Mg8Sn8Sb15Se (space group #5) was studied in HSEsol, where its net magnetic moment equals 0.00 μB per atom.

Within r2SCAN meta-GGA, La2C2F (space group #15) is found to have a shear modulus of 27 GPa and a Young's modulus of 70 GPa.